Simulation summary

[DFT (PBEsol)] Si2CGe (space group #156), neutral carbon vacancy (site 1 of 3), 36-site supercell: density of states within about 0.4 eV of the Fermi level = 0.234 states/eV per atom
[DFT (PBEsol)] ordered Hf0.5Zr0.5H2 (space group #74), neutral oxygen at an interstitial site, 24-site supercell: density of states within about 0.4 eV of the Fermi level = 0.245 states/eV per atom
[DFT (r2SCAN)] TaNbCN (space group P3m1), neutral C interstitial, 36-atom cell: density of states within about 0.4 eV of the Fermi level = 0.363 states/eV per atom
[DFT (PBE)] Ag5Sr (space group #191), potassium-for-strontium substitution, 25% K doping: density of states within about 0.4 eV of the Fermi level = 0.338 states/eV per atom
[DFT (PBEsol)] SnSi2 (space group I4/mmm), neutral Sn-on-Si antisite, 27-atom cell (remark: doubtful): density of states within about 0.4 eV of the Fermi level = 0.433 states/eV per atom
[optB88-vdW] TaWMo2Se8 (space group P3m1), neutral Se vacancy (site 8 of 8), 36-atom cell: density of states within about 0.4 eV of the Fermi level = 0.258 states/eV per atom
[DFT (PBEsol)] AlSnAu3La (space group #10): density of states within about 0.4 eV of the Fermi level = 0.397 states/eV per atom
[DFT (PBE)] AgAl3 (space group P-1), neutral Ag interstitial, 32-atom cell: density of states within about 0.4 eV of the Fermi level = 0.349 states/eV per atom